Calculated properties

When the tetragonal polymorph of ZrO2 (P42/nmc) with 6.25% of its cation sites taken by Sr and 12.5% by Nb (zero stress, one Zr26Nb4Sr2O64 special quasirandom structure (SQS)) is calculated with r2SCAN+rVV10 (remark: the tetragonal cell is distorted, and is tetragonal only on average), the average dynamical charge of Nb, Born (transverse) is 6.27 e, the average dynamical charge of Zr, Born (transverse) is 5.43 e, the average dynamical charge of Sr, Born (transverse) is 2.60 e and the average dynamical charge of O, Born (transverse) is -2.68 e.